We ran r2SCAN on rhombohedral MoCa3O6 [R-3] (remark: with a line 79% as strong at 266 cm⁻¹) and found that its strongest Raman line between 120 and 400 cm⁻¹ is 227 cm⁻¹.
We ran r2SCAN on cubic Mn2Y2O7 [Fd-3m] and found that its energy of formation is -3.0 eV per atom.
We ran r2SCAN on rhombohedral CdMg4Te5 [R3m] and found that its net moment is 0.0 μB per atom.
We ran r2SCAN+rVV10 on rhombohedral In2HgTe2 [R-3m] and found that its net moment is 0.0 μB per atom.
When cubic Tm3Sb5O12 [I-43m] is calculated with r2SCAN, the bulk modulus is 77 GPa.
When Mg2CdZn2Se5 [Imm2] (carriers: holes, per-atom: 0.05) is calculated with r2SCAN, the superconducting temperature with 0.05 holes per atom in r2SCAN is 0.0 K, the superconducting temperature by anisotropic theory with 0.05 holes per atom in r2SCAN is 0.0 K, the electron-phonon coupling λ with 0.05 holes per atom in r2SCAN is 0.233 and the logarithmic mean energy of the phonons that couple with 0.05 holes per atom in r2SCAN is 9.7 meV.
When orthorhombic V2SrO5 [Pmmn] is calculated with Boltzmann equation in r2SCAN+U (remark: without scattering by spins), the ratio of the best direction's lattice thermal conductivity to the worst's at 300 K by the Boltzmann equation in r2SCAN+U is 2.19, the lattice thermal conductivity in its worst direction at 300 K by the Boltzmann equation in r2SCAN+U is 4.57 W/(m K) and the mean lattice thermal conductivity at 300 K by the Boltzmann equation in r2SCAN+U is 7.23 W/(m K).
When a (11-23) slab of hexagonal AlMn3Nb2 [P6_3/mmc] is calculated with r2SCAN, the surface energy is 2.4 J/m².